First-principles data

PBE0@PBE gives GaAl5P6 [#8] (under biaxial strain of +2% in the (100) plane) a calculated band gap of 2.7 eV.
r²SCAN gives HfW3O8 [#12] (remark: doubtful: it includes the strain energy of another functional's geometry) a formation energy from the elements of -2.3 eV/atom.
PBE+D3(BJ)+SOC gives rock-salt potassium bromide a calculated direct gap Eg,dir of 4.144 eV. In the lab, it shows a band gap of 7.5 eV (NaCl structure, approximate value).
HSEsol gives ScInO3 [#194] a calculated band gap of 3.6 eV.